Computed values

compound, symmetry, method, hole mass (along b) [m_e], hole mass (at 2° from [101]) [m_e], hole mass (at 15° from [10−1]) [m_e]
RbErSnTe3, P21/m, r2SCAN+rVV10, 0.70, 0.88, 8.6